bare amorphous Al2O3 substrate, surface Al atom (bonded to 3 O, and to Cl of the adsorbate; 0.1 Å below the adsorbate-free surface's top heavy atom) beside reacted SiH2Cl2 (split into ClH2Si (on O) and Cl (on Al)), surface coverage 0.90 nm⁻² by r2SCAN ΔSCF on r2SCAN+rVV10 geometries (remark: its lab check passed, but had no case like this; one small patch, and a learned potential made the glass; other products may be lower) => Al 2p3/2 CLS relative to the substrate component -0.09 eV, initial-state part of BE(Al 2p3/2) − BE(substrate Al 2p3/2) -0.29 eV, final-state term of ΔEB(Al 2p3/2) relative to the substrate peak 0.20 eV
F-covered AlN(0001) (3 F per 4 topmost Al), surface Al atom (bonded to 3 N and F; 1.8 Å below the adsorbate-free surface's top heavy atom; one of 2 alike) beside intact adsorbed NH3, surface coverage 1.00 nm⁻² by PBEsol ΔSCF on r2SCAN+rVV10 geometries (remark: its lab check passed, but had no case like this; the slab has an unscreened polarization field; the slab's own field lowers the top's lines by roughly 0.55 eV against the substrate's; a bond of the surface opens) => Al 2p3/2 CLS relative to the substrate component 0.85 eV
clean C54-TiSi2(001), Al atom (in C2H6Al; bonded to 2 C, and to 2 Si and 2 Ti of the surface) of reacted AlHMe2 (split into C2H6Al (on Si and Ti) and H (on Si and Ti)), surface coverage 0.64 nm⁻² by PBEsol ΔSCF on r2SCAN+rVV10 geometries (remark: not checked against measurements; the thin slab distorts; the surface is metastable, as it has a lower form; other products may be lower) => core-level Al 2p3/2 binding-energy shift (relative to Al bonded to H and 2 C in gaseous AlHMe2, after adding the adsorbate-free surface's work function) -3.31 eV
clean β-Si3N4(0001) slab, Al atom (in C4H10AlO; bonded to O and C, and to 3 N of the surface) of the adsorbed product of the step AlMe2(OiPr) → AlMe(OiPr)* + Me*, surface coverage 0.67 nm⁻² by HSE06 ΔSCF on r2SCAN+rVV10 geometries (remark: not checked against measurements; the surface is metastable, as it has a lower form; the product may have lower forms) => Al 2p3/2 binding energy shift vs. gaseous dimethylaluminum isopropoxide (reference Al bonded to O and 2 C) 0.42 eV
clean Mo(110), Al atom (in CH3Al; bonded to C, and to 4 Mo of the surface) of reacted AlMeCl2 (split into CH3Al (on Mo) and 2 × Cl (on Mo)), surface coverage 0.89 nm⁻² by RPBE ΔSCF on r2SCAN+rVV10 geometries (remark: not checked against measurements; other products may be lower) => core-level Al 2p3/2 binding-energy shift (relative to Al bonded to C and 2 Cl in gaseous AlMeCl2, after adding the adsorbate-free surface's work function) -4.88 eV
F–Si(100)(2×1) with one Si–F bond per dimer atom, Al atom (bonded to 2 C and Cl, and to F of the surface) of intact adsorbed AlMe2Cl, surface coverage 0.85 nm⁻² by r2SCAN ΔSCF on r2SCAN+rVV10 geometries (remark: not checked against measurements; at best metastable, as a reacted form is lower) => shift in Al 2p3/2 binding energy from that of Al bonded to 2 C and Cl in gas-phase dimethylaluminum chloride (DMAC) -0.91 eV, ΔEi of the Al 2p3/2 level w.r.t. Al bonded to 2 C and Cl in gaseous AlMe2Cl 0.53 eV, ΔEFS(Al 2p3/2) vs. Al(2 C, Cl) in AlMe2Cl(g) -1.44 eV
bare RuAl(110), surface Al atom (bonded to 6 Ru and 3 Al, and to Ru of the adsorbate; 0.2 Å below the adsorbate-free surface's top heavy atom; one of 2 alike) beside intact adsorbed (benzene)(1,3-cyclohexadiene)ruthenium, coverage 1.00 per nm² by PBEsol ΔSCF on r2SCAN+rVV10 geometries (remark: its lab check passed, but had no case like this; partly dissociated, with a bond stretched by over 18%; at best metastable, as a reacted form is lower) => Al 2p3/2 CLS relative to the substrate component -0.08 eV
Cu2O(111) (clean surface), Al atom (in CH3Al; bonded to C, and to 3 O of the surface) of reacted AlMe3 (split into CH3Al (on O), CH3 (on O) and CH3CuO (with CuO from the slab, with no bond to the surface)), surface coverage 0.81 nm⁻² by PBEsol ΔSCF on r2SCAN+rVV10 geometries (remark: not checked against measurements; another termination may be more stable; the surface is metastable, as it has a lower form; includes a rearrangement of the slab; other products may be lower) => Al 2p3/2 binding energy shift relative to Al bonded to 3 C in gas-phase trimethylaluminum -0.96 eV
GaN(0001), with OH on three in four of the top Ga atoms and H2O on the rest, Al atom (in C2H6Al; bonded to 2 C, and to 2 O of the surface) of the adsorbed product of the step O-H* + AlMe3 → O-AlMe2* + CH4, coverage 0.95 per nm² by PBEsol ΔSCF on r2SCAN+rVV10 geometries (remark: not checked against measurements; the slab has an unscreened polarization field; the surface is metastable, as it has a lower form; the product may have lower forms) => Al 2p3/2 binding energy shift relative to Al bonded to 3 C in gas-phase trimethylaluminum -1.19 eV
pristine monoclinic HfO2(001), Al atom (bonded to 3 Cl, and to 2 O of the surface) of intact adsorbed AlCl3, surface coverage 0.95 nm⁻² by PBEsol ΔSCF on r2SCAN+rVV10 geometries (remark: not checked against measurements; the surface is metastable, as it has a lower form; at best metastable, as a reacted form is lower) => Al 2p3/2 core-level shift with respect to Al bound to 3 Cl atoms in gaseous AlCl3 -2.84 eV
bare α-quartz SiO2(0001), closed by siloxane bridges, Al atom (bonded to 3 Cl, and to O of the surface) of intact adsorbed AlCl3, surface coverage 0.70 nm⁻² by HSE06 ΔSCF on r2SCAN+rVV10 geometries (remark: not checked against measurements) => Al 2p3/2 core-level shift with respect to Al bound to 3 Cl atoms in gaseous AlCl3 -1.84 eV
MgO(100) (clean surface), Al atom (bonded to O and 2 C, and to O of the surface) of intact adsorbed AlMe2(OiPr), surface coverage 0.71 nm⁻² by HSE06 ΔSCF on r2SCAN+rVV10 geometries (remark: not checked against measurements) => Al 2p3/2 binding energy shift vs. gaseous dimethylaluminum isopropoxide (reference Al bonded to O and 2 C) -2.27 eV
clean Cu(111), Al atom (bonded to C and 2 Cl, and to 3 Cu of the surface) of intact adsorbed AlMeCl2, surface coverage 1.14 nm⁻² by r2SCAN ΔSCF on r2SCAN+rVV10 geometries (remark: not checked against measurements) => core-level Al 2p3/2 binding-energy shift (relative to Al bonded to C and 2 Cl in gaseous AlMeCl2, after adding the adsorbate-free surface's work function) -3.38 eV, initial-state part of the Al 2p3/2 shift (relative to Al bonded to C and 2 Cl in gaseous AlMeCl2, after adding the adsorbate-free surface's work function) -0.42 eV, final-state (screening) part of the Al 2p3/2 shift (relative to Al bonded to C and 2 Cl in gaseous AlMeCl2, after adding the adsorbate-free surface's work function) -2.96 eV
GaAs(110) (clean surface), Al atom (bonded to 3 C, and to As of the surface) of intact adsorbed AlMe3, surface coverage 0.74 nm⁻² by r2SCAN ΔSCF on r2SCAN+rVV10 geometries (remark: not checked against measurements) => Al 2p3/2 binding energy shift relative to Al bonded to 3 C in gas-phase trimethylaluminum -1.17 eV, initial-state contribution to the Al 2p3/2 core-level binding-energy shift relative to Al bonded to 3 C in gaseous AlMe3 1.15 eV, core-hole screening contribution to the Al 2p3/2 BE shift, referenced to Al bonded to 3 C in gaseous Al(CH3)3 -2.32 eV